According to ωB97M-V//ωB97X-D3(BJ), the gas-phase dissociation GeH2(OH)⁻ → GeH2 + OH⁻ (remark: not checked against measurements) has a dissociation energy at 0 K of 3.09 eV.